{"compound": "L10 MnGa", "space_group": "P4/mmm", "system": "(201) surface", "method": "r2SCAN", "work function φ [eV]": 4.3}
{"compound": "(023) orthorhombic AlC2Zr4 surface", "space_group": "Cmcm", "method": "r2SCAN", "work function φ [eV]": 3.5}
{"compound": "(20-21) hexagonal Cu2PrPt3 surface", "space_group": "P6/mmm", "method": "r2SCAN", "work function φ [eV]": 4.2}
{"compound": "(100) C15 Ir2Y surface", "space_group": "Fd-3m", "method": "PBEsol", "work function φ [eV]": 4.0}
{"compound": "NaIrO3", "space_group": "Cmcm", "system": "(010) surface", "method": "PBEsol", "work function φ [eV]": 2.1}
{"compound": "(101) monoclinic Ca2GaPt2 surface", "space_group": "C2/c", "method": "r2SCAN", "work function φ [eV]": 3.4}
{"compound": "Ti9C2O4", "space_group": "P-3c1", "system": "(10-11) surface", "method": "r2SCAN", "work function φ [eV]": 3.1}
{"compound": "(112) tetragonal Pd2Si2Zr surface", "space_group": "I4/mmm", "method": "r2SCAN", "work function φ [eV]": 4.7}
{"compound": "(210) tetragonal Be2MgZr2 surface", "space_group": "P4/mbm", "method": "r2SCAN", "work function φ [eV]": 4.4}
{"compound": "(10-17) rhombohedral Mo2Nb2W3 surface", "space_group": "R-3m", "method": "r2SCAN", "work function φ [eV]": 4.6}
{"compound": "(100) tetragonal TaW4 surface", "space_group": "I4/m", "method": "r2SCAN", "work function φ [eV]": 4.4}
{"compound": "W2C", "space_group": "Pbcn", "system": "(102) surface", "lab value": "W2C (phase not stated): work function = 4.58 eV (thermionic emission)", "method": "PBEsol", "work function φ [eV]": 4.9}
{"compound": "(101) orthorhombic S3Th2 surface", "space_group": "Pnma", "method": "r2SCAN", "work function φ [eV]": 3.8}
{"compound": "(001) orthorhombic Ge2NiTb surface", "space_group": "Cmcm", "system": "treated as non-magnetic", "method": "r2SCAN", "work function φ [eV]": 4.1}
{"compound": "(130) orthorhombic CeIrZn2 surface", "space_group": "Cmcm", "method": "r2SCAN", "work function φ [eV]": 3.5}
{"compound": "Y3AgN", "space_group": "Pm-3m", "system": "(211) surface", "method": "r2SCAN", "work function φ [eV]": 2.9}